Computed values

HSE06 with spin–orbit coupling run on BiBa4AsO in I4mm, tetragonal, free carriers (electrons) finished: Seebeck coefficient at 600 K (doping 1e+18 per cm³) = -435 μV/K, Seebeck coefficient at 600 K (doping 1e+19 per cm³) = -245 μV/K, Seebeck coefficient at 600 K (doping 1e+20 per cm³) = -97 μV/K